Simulation summary

| compound | case | theory | remark | result |
|---|---|---|---|---|
| the aqueous cleavage of the Si-Si bond of SiH2-SiH2 in the ring SiH2(SiH2)5 (a cluster model of amorphous silicon) by F⁻ | 3 further explicit waters, etchant at 1 mol/L, associative path | ωB97M-V/SMD//B3LYP-D4 | this method missed its lab check | Gibbs energy of the reactant complex relative to the separated reactants (25 °C) 30.1 kJ/mol; Gibbs energy of the first transition state relative to the separated reactants (Si-F forms, 25 °C) 54.3 kJ/mol; Gibbs energy of the first intermediate relative to the separated reactants (adduct, 25 °C) 49.9 kJ/mol; Gibbs energy of the second intermediate relative to the separated reactants (with the bond broken and a new group on the center, 25 °C) 80.8 kJ/mol; Gibbs energy of the third intermediate relative to the separated reactants (with the bond broken and a new group on the center, 25 °C) 80.4 kJ/mol; Gibbs energy of the fourth transition state relative to the separated reactants (H transfer, 25 °C) 92.4 kJ/mol |
| Ni(PF₃)₄ surface species on a NiAl(100) slab with aluminum termination | - | detailed balance with unit sticking on optB88-vdW//rev-vdW-DF2 | the same calculation in rev-vdW-DF2 missed its lab check on binding energies; some starts fell apart, so it may be short-lived | log10 of the desorption rate constant in s⁻¹ (200 °C) 11.2; log10 of the desorption rate constant in s⁻¹ (300 °C) 12.1; log10 of the desorption rate constant in s⁻¹ (400 °C) 12.7 |
| a free-standing (0001) film of 7 cation layers cut from wurtzite (P63mc) GaN | 2×2 cell, with 3 × (OH⁻ added on the positive face and H⁺ added on the negative face), doped with 1 In for Ga per 35 Å² cell, dopants in the outermost cation layer at the polarization's negative face | r²SCAN+rVV10 | not checked against measurements; sensitive to the arrangement of H; the k-mesh can miss a band edge | ionisation energy (polarization's positive face) 5.12 eV; ionisation energy (polarization's negative face) 4.14 eV; electron affinity (polarization's positive face) 2.99 eV; electron affinity (polarization's negative face) 2.01 eV; theoretical band gap (counting any surface states) 2.1 eV |
| N₂H₄* → NH₂NH* + H* on Ru(0001) at an hfac precoverage of 1.3 nm⁻² | 1.59 nm² cell, hfac: hexafluoroacetylacetonate | harmonic transition-state theory on rev-vdW-DF2 | this method missed its lab check on clean surfaces' barriers; any barrier to entering the layer is left out | log10 of the reaction probability per collision from the gas (300 °C, if the layer doesn't block it) 0.0 |